DFT results

1. hydroxylated α-Al2O3(0001) (15.3 bridging OH/nm²), Cl atom (bonded to Al; accepting 2 H bonds from O) of intact adsorbed AlCl, adsorbed at an areal density of 0.73/nm²: r2SCAN ΔSCF on r2SCAN+rVV10 geometries (remark: its lab check passed, but had no case like this; partly dissociated, with a bond stretched by over 18%) Cl 2p3/2 binding energy (referenced to the vacuum level of the adsorbate-free surface, calibrated to one measured line) 201.59 eV